DFT results

## Ru(cyclo[C(CH2CH3)CCHCHCH])(dmpd) adsorbed on Ru(10-15), dmpd: 2,4-dimethylpentadienyl
r2SCAN+rVV10//rev-vdW-DF2 results
remark: the same calculation in rev-vdW-DF2 missed its lab check
formation energy relative to Ru(s), CH4(g) and H2(g): 10.11 eV